First-principles data

r2SCAN+rVV10 run on C8H6Cl2CuN2 (space group C2/m) finished: 11 component of the elastic stiffness tensor in Voigt notation = 18.7 GPa, 12 component of the elastic stiffness tensor in Voigt notation = 11.7 GPa, 13 component of the elastic stiffness tensor in Voigt notation = 14.6 GPa, 22 component of the elastic stiffness tensor in Voigt notation = 117 GPa, 23 component of the elastic stiffness tensor in Voigt notation = 17.3 GPa, 33 component of the elastic stiffness tensor in Voigt notation = 28.0 GPa
r2SCAN meta-GGA run on rhombohedral Au₄CaMgSc₂ (space group R3̄m) finished: 11 component of the elastic stiffness tensor in Voigt notation = 154 GPa, 12 component of the elastic stiffness tensor in Voigt notation = 64.2 GPa, 13 component of the elastic stiffness tensor in Voigt notation = 55.4 GPa, 33 component of the elastic stiffness tensor in Voigt notation = 68.7 GPa, 44 component of the elastic stiffness tensor in Voigt notation = 29.1 GPa, 14 component of the elastic stiffness tensor in Voigt notation = -10.7 GPa
r2SCAN meta-GGA run on tetragonal Ni₂PtRh₅ (space group I4/mmm) finished: 11 component of the elastic stiffness tensor in Voigt notation = 440 GPa, 12 component of the elastic stiffness tensor in Voigt notation = 127 GPa, 13 component of the elastic stiffness tensor in Voigt notation = 195 GPa, 33 component of the elastic stiffness tensor in Voigt notation = 374 GPa, 44 component of the elastic stiffness tensor in Voigt notation = 165 GPa, 66 component of the elastic stiffness tensor in Voigt notation = 94.5 GPa
r2SCAN meta-GGA run on orthorhombic FeHf₃Sc₃Te₂ (space group Amm2) finished: 11 component of the elastic stiffness tensor in Voigt notation = 126 GPa, 12 component of the elastic stiffness tensor in Voigt notation = 60.0 GPa, 13 component of the elastic stiffness tensor in Voigt notation = 55.0 GPa, 22 component of the elastic stiffness tensor in Voigt notation = 156 GPa, 23 component of the elastic stiffness tensor in Voigt notation = 81.1 GPa, 33 component of the elastic stiffness tensor in Voigt notation = 162 GPa
r2SCAN meta-GGA run on La2NiAuZn (space group P21/m) finished: 11 component of the elastic stiffness tensor in Voigt notation = 77.3 GPa, 12 component of the elastic stiffness tensor in Voigt notation = 54.5 GPa, 13 component of the elastic stiffness tensor in Voigt notation = 53.5 GPa, 22 component of the elastic stiffness tensor in Voigt notation = 89.4 GPa, 23 component of the elastic stiffness tensor in Voigt notation = 69.5 GPa, 33 component of the elastic stiffness tensor in Voigt notation = 81.2 GPa
r2SCAN meta-GGA run on cubic CrGeV₆ (space group Pm3̄) finished: 11 component of the elastic stiffness tensor in Voigt notation = 331 GPa, 12 component of the elastic stiffness tensor in Voigt notation = 103 GPa, 44 component of the elastic stiffness tensor in Voigt notation = 93.1 GPa
r2SCAN meta-GGA run on orthorhombic manganese tetraboride (space group Pnnm) finished: 11 component of the elastic stiffness tensor in Voigt notation = 555 GPa, 12 component of the elastic stiffness tensor in Voigt notation = 82.6 GPa, 13 component of the elastic stiffness tensor in Voigt notation = 107 GPa, 22 component of the elastic stiffness tensor in Voigt notation = 937 GPa, 23 component of the elastic stiffness tensor in Voigt notation = 86.0 GPa, 33 component of the elastic stiffness tensor in Voigt notation = 538 GPa
r2SCAN meta-GGA run on PdPt3Si4 (space group Pm) finished: 46 component of the elastic stiffness tensor in Voigt notation = 7.4 GPa
r2SCAN meta-GGA run on Sc3Co2Ga9 (space group Immm) finished: 44 component of the elastic stiffness tensor in Voigt notation = 78.1 GPa, 55 component of the elastic stiffness tensor in Voigt notation = 79.0 GPa, 66 component of the elastic stiffness tensor in Voigt notation = 72.8 GPa
r2SCAN meta-GGA run on Er2Co2Al (space group Immm) finished: 11 component of the elastic stiffness tensor in Voigt notation = 145 GPa, 12 component of the elastic stiffness tensor in Voigt notation = 74.5 GPa, 13 component of the elastic stiffness tensor in Voigt notation = 79.9 GPa, 22 component of the elastic stiffness tensor in Voigt notation = 172 GPa, 23 component of the elastic stiffness tensor in Voigt notation = 51.7 GPa, 33 component of the elastic stiffness tensor in Voigt notation = 109 GPa
r2SCAN meta-GGA run on YCo2Zn10 (space group Fmmm) finished: 44 component of the elastic stiffness tensor in Voigt notation = 86.4 GPa, 55 component of the elastic stiffness tensor in Voigt notation = 41.0 GPa, 66 component of the elastic stiffness tensor in Voigt notation = 50.6 GPa
r2SCAN meta-GGA run on Ca4AlSn3 (space group I4/mcm) finished: 11 component of the elastic stiffness tensor in Voigt notation = 72.7 GPa, 12 component of the elastic stiffness tensor in Voigt notation = 35.5 GPa, 13 component of the elastic stiffness tensor in Voigt notation = 21.7 GPa, 33 component of the elastic stiffness tensor in Voigt notation = 73.7 GPa, 44 component of the elastic stiffness tensor in Voigt notation = 18.5 GPa, 66 component of the elastic stiffness tensor in Voigt notation = 39.5 GPa
r2SCAN meta-GGA run on tetragonal Ag₄Ga₃Sr₂Zn (space group P4̄m2) finished: 11 component of the elastic stiffness tensor in Voigt notation = 88.0 GPa, 12 component of the elastic stiffness tensor in Voigt notation = 34.4 GPa, 13 component of the elastic stiffness tensor in Voigt notation = 57.7 GPa, 33 component of the elastic stiffness tensor in Voigt notation = 75.2 GPa, 44 component of the elastic stiffness tensor in Voigt notation = 23.1 GPa, 66 component of the elastic stiffness tensor in Voigt notation = 13.5 GPa
r2SCAN+U run on tetragonal Li₃O₄U (space group I4/mmm) finished: 11 component of the elastic stiffness tensor in Voigt notation = 235 GPa, 12 component of the elastic stiffness tensor in Voigt notation = 70.0 GPa, 13 component of the elastic stiffness tensor in Voigt notation = 52.0 GPa, 33 component of the elastic stiffness tensor in Voigt notation = 145 GPa, 44 component of the elastic stiffness tensor in Voigt notation = 67.3 GPa, 66 component of the elastic stiffness tensor in Voigt notation = 68.5 GPa
r2SCAN meta-GGA run on tetragonal CuPt₂Y (space group P4/mmm) finished: 11 component of the elastic stiffness tensor in Voigt notation = 220 GPa, 12 component of the elastic stiffness tensor in Voigt notation = 124 GPa, 13 component of the elastic stiffness tensor in Voigt notation = 119 GPa, 33 component of the elastic stiffness tensor in Voigt notation = 247 GPa, 44 component of the elastic stiffness tensor in Voigt notation = 59.3 GPa, 66 component of the elastic stiffness tensor in Voigt notation = 83.7 GPa
r2SCAN+rVV10 run on monoclinic C₅H₄N₂O₅Pb (space group P2₁/c) finished: 44 component of the elastic stiffness tensor in Voigt notation = 13.7 GPa, 55 component of the elastic stiffness tensor in Voigt notation = 12.2 GPa, 66 component of the elastic stiffness tensor in Voigt notation = 15.7 GPa, 15 component of the elastic stiffness tensor in Voigt notation = 18.0 GPa, 25 component of the elastic stiffness tensor in Voigt notation = 9.7 GPa, 35 component of the elastic stiffness tensor in Voigt notation = 4.0 GPa